First-principles data

## gas-phase reaction e + HC3N → CH⁺ + NCC + 2e, parent molecule: cyanoacetylene
CCSD(T)//ωB97X-D3(BJ) results
thermochemical reaction threshold ΔE(0 K): 19.75 eV

## amorphous InGaO_x (In/Ga = 1/5), Ga atom (bonded to 4 O; 2.33 Å from the defect) at interstitial H (charge +1; as a hydroxyl; nearest metals Ga at 2.3 Å, Ga at 2.6 Å, Ga at 2.6 Å, Ga at 2.7 Å and Ga at 2.9 Å)
LAK on r2SCAN geometries results
remark: such values missed their lab check; a learned potential made the glass
⁷¹Ga quadrupole coupling C_Q (eQV_zz/h): 4.6 MHz

## gaseous GeF2Br⁺, singlet, cation of: bromodifluorogermyl radical
ωB97X-D3(BJ) results
germanium–fluorine distance (centre to ligand): 1.665 Å
germanium–bromine distance: 2.158 Å
Br–Ge–F interatomic angle: 124 °
F-Ge-F bond angle: 112 °

## Cl⁻ production by DEA to gas-phase WHCl with WH as the neutral fragment
B2GP-PLYP-D3(BJ)//ωB97X-D3(BJ) results
remark: not checked against measurements
thermochemical reaction threshold ΔE(0 K): 0.93 eV

## bare (0001) face of cobalt, reaction Ru(EtCp)2 → Ru(EtCp)* + EtCp* (Ru(EtCp)2 = bis(ethylcyclopentadienyl)ruthenium) at a full inhibitor layer of butanal (bound by butanal → C4H7O* + ½ H2; 6.1 per nm²), less one molecule per cell,, 1.47 nm² supercell
optB88-vdW//r2SCAN+rVV10 results
remark: not checked against measurements; from a constrained structure, not a true saddle; the inhibitors move aside, over an unknown barrier; the reference layer relaxed to a lower form
apparent barrier (transition state vs. separated reactants): 6.65 eV
activation barrier from the adsorbed state: 7.36 eV
change in transition-state energy on inhibition, inhibited minus uninhibited, most favourable site on each surface: 7.10 eV

## bare β-Ga2O3(010), C atom (in C5HF6O2; bonded to 3 F and C; C-F 1.31 to 1.42 Å, C-C 1.57 Å) of reacted hexafluoroacetylacetone (enol) (split into C5HF6O2 (on Ga and O) and H (on O)), coverage 0.73 per nm²
r2SCAN ΔSCF on r2SCAN+rVV10 geometries results
remark: not checked against measurements; the surface is metastable, as it has a lower form; other products may be lower
initial-state part of the C 1s shift (relative to C bonded to 3 F and C in gaseous Hhfac, 1.34, 1.34, 1.34 and 1.52 Å from its heavy neighbours): 0.34 eV

## surface reaction Al(CH3)_ad → Al_ad + CH3_ad on Cu(111)
rev-vdW-DF2 results
Al-C separation at the saddle point for the dissociating bond: 2.66 Å
magnitude of the imaginary vibrational wavenumber at the saddle point, slab kept rigid: 127 cm^-1
q_Bader(ads) at the TS: 0.53 e
change in forward activation energy on including zero-point energy: -0.04 eV

## wurtzite aluminium nitride, aluminum vacancy defect, charge -1, spin 1, about Cs symmetry, nucleus: N with 4 Al at 1.88 to 1.90 Å, 2.91 Å from the atom with the most spin, mean of 2 alike
r2SCAN on HSE06 geometries results
remark: in a test radical the isotropic part was over 25% off the all-electron value
a_iso(¹⁴N): 2.07 MHz
b(¹⁴N) in A∥ = a + 2b: 1.13 MHz

## Ru (elemental ruthenium) in No. 194, substitutional iodine
PBEsol + defect scattering theory results
orientationally averaged specific residual resistivity (dilute limit): 9.69 μΩ cm per at.%

## amorphous InGaZnO4 cooled from the melt at 270 K/ps, H atom (neighbours Ga at 1.68 Å (which has 4 O), Zn at 1.97 Å (3 O); nearest O at 2.50 and 2.67 Å) at an O vacancy holding one H (charge -1; as H on metal; the missing O was bonded to 1 In, 1 Ga and 2 Zn; nearest metals Ga at 1.9 Å, In at 2.2 Å, Zn at 2.2 Å, Zn at 2.7 Å and Zn at 3.6 Å)
r2SCAN results
remark: such values missed their lab check, which had only other elements; a learned potential made the glass; it may ionize in a larger cell; metals trap two of the electrons, and in HSE06 such forms are almost never as stable as charge +1
NQCC C_Q for ²H: 0.050 MHz
quadrupole asymmetry parameter η: 0.13

## gaseous Hf(NMe2)(OH)2⁺, singlet, cation of: (dimethylamido)dihydroxohafnium
ωB97X-D3(BJ) results
q_Hirshfeld(Hf): 1.19 e
Hirshfeld group charge q(NMe₂): 0.07 e
Hirshfeld charge per hydroxo ligand: -0.13 e

## ZrSiO4 (zirconium(IV) silicate) in No. 141, hydrogen interstitial defect adjacent to a hydrogen interstitial defect, charge 0, atom: O with 1 Si at 1.62 Å and 2 Zr at 2.23 to 2.29 Å, 1.9 Å from the defect
r2SCAN results
net Bader charge on O in the ground state: -1.49 e
O Bader charge variation ΔQ with respect to the perfect lattice: -0.01 e

## Ti at the Ru(0001)/bcc Ta(110) coincidence interface, 1 solute per 0.76 nm², 6:5 surface unit cell match, twist angle 19.5°, Ta strain 0.2% and -1.8%
r2SCAN results
remark: not checked against measurements; an idealized interface, with no sites tried inside the Ta
min E_seg vs. substitutional solute in bulk Ru (E_seg < 0: segregation favored): -0.23 eV

## the reaction N2* → 2 N* on N/Ti-terminated TiN(100)
r2SCAN+rVV10//rev-vdW-DF2 results
remark: not checked against measurements
ΔE of reaction with adsorbates at infinite separation: 2.42 eV

## (21-31) TB in h.c.p. Hf
r2SCAN results
remark: not checked against measurements; may depend on the cell's size; the boundary is a wide layer
separation energy: 3.27 J/m2

## aniline adsorbed on bare GaN(10-10), molecular adsorbate, areal density 1.01 nm⁻²
rev-vdW-DF2//r2SCAN+rVV10 results
remark: not checked against measurements
adsorption energy E_ads (negative = exothermic): -1.80 eV